With r2SCAN, we obtain for PtAl2 (Fm-3m) a bulk electronic density of states at E_F of 0.376 states/(eV atom).

Calculations on an O atom (neighbours Ga at 1.87 Å (which has 4 O), Ga at 1.87 Å (4 O), Ga at 2.27 Å (5 O); 2.55 Å from the defect) at an O vacancy holding one H (charge 0; as H on metal; the missing O was bonded to 3 Ga; nearest metals Ga at 2.1 Å, Ga at 2.3 Å, Ga at 2.5 Å, Ga at 3.2 Å and In at 3.4 Å) in amorphous In-Ga oxide (In:Ga = 1:5) with r2SCAN (remark: not checked against measurements; a learned potential made the glass; this form is never the stable one in HSE06) yield an isotropic hyperfine interaction constant of the ¹⁷O nucleus of -78.0 MHz, an oxygen-17 principal hyperfine parameter A of smallest magnitude of -66.0 MHz, an intermediate-magnitude principal component of the oxygen-17 hyperfine interaction of -66.0 MHz and a ¹⁷O hyperfine principal value (largest in magnitude) of -103 MHz.

Calculations on intermediate 2 of the aqueous Al(OH)₂(H₂O)-PH₂ + HBr reaction (Al-P bond breaking, cluster model of AlP) (3 further explicit waters, etchant at 1 mol/L, its parts already together, a path on which the metal first binds the new group; at this point: with the bond whole and a new group other than water on the metal) with ωB97M-V/SMD//B3LYP-D4 yield a Wiberg index of the scissile Al–P bond to the leaving group of 0.40, a net atomic charge of the aluminum centre from intrinsic atomic orbitals of 1.21 e, an IAO charge on the leaving P of 0.21 e and an Al-Br WBO (newly formed bond) of 0.77.

With ωB97X-D3(BJ), we obtain for the product complex of the gas-phase protolysis NbCp(CO)4 + HCl → NbCl(CO)4 + CpH (2S+1 = 1) a d(H–C) for the bond formed by the reaction of 1.10 angstrom and a H-C MBO (bond formed on reaction) of 0.94.